formula; system; theory; remark; volatile by-product desorption energy [eV]
α-cristobalite SiO2(101) with 4.9 single silanols per nm²; reaction O-H* + ZrCp(NMe2)3 → O-Zr(NMe2)3* + CpH (first ligand exchange), 1.63 nm² cell; RPBE//r²SCAN+rVV10; "not checked against measurements; includes a rearrangement after desorption; other bonds change too"; -1.02